Within DFT-PBEsol, ScZrN2 (P4/mmm) is found to have an intrinsic coherence length ξ_0 of 1477 nm, a λ⟨ω²⟩ of 931 meV², a superconducting gap anisotropy on the Fermi surface of 132 %, a λ_L (clean limit) of 35 nm and an ω_ln of 42.3 meV.

Within DFT-PBEsol, CaRh2B2N (I4/mmm, tetragonal) is found to have an intrinsic coherence length ξ_0 of 4035 nm, a λ⟨ω²⟩ of 655 meV², a λ_L (clean limit) of 48 nm and an ω_ln of 27.4 meV.

A15 Nb3Si (Pm-3n) was studied in DFT-PBEsol, where its intrinsic coherence length ξ_0 equals 6 nm, its λ⟨ω²⟩ equals 589 meV², its superconducting gap anisotropy on the Fermi surface equals 48 %, its λ_L (clean limit) equals 76 nm and its ω_ln equals 18.0 meV.

Within DFT-PBEsol, Ti2CN (I41/amd, tetragonal) is found to have an intrinsic coherence length ξ_0 of 854 nm, a λ⟨ω²⟩ of 1135 meV², a λ_L (clean limit) of 42 nm and an ω_ln of 45.1 meV.